{"compound": "O atom at the [1-100]-axis symmetric tilt grain boundary on the (11-21) plane of hcp Ti", "system": "one solute atom per 0.74 nm²", "method": "PBEsol", "remark": "the same calculation in r2SCAN missed its lab check", "solute binding energy at the most stable site relative to an interstitial site in bulk Ti, negative if bound [eV]": -0.03}